bare WC(0001), ending in W, ordered monolayer of the carboxylic acid C13H26O2 (R-COOH → RCOO* + ½ H2, R = dodecyl), 4.55 molecules per nm², 1 per cell / rev-vdW-DF2 (remark: not checked against measurements) / work function of the surface without the monolayer 5.15 eV
clean RuO2(110) surface, ordered monolayer of the carboxylic acid C7H6O2 (R-COOH → RCOO* + H*, R = phenyl, H* on a surface anion), 3.4 molecules per nm², 2 per cell / r²SCAN+rVV10 on rev-vdW-DF2 geometries (remark: not checked against measurements; r2SCAN+rVV10's magnetism here may be an artefact) / work function of the surface without the monolayer 5.62 eV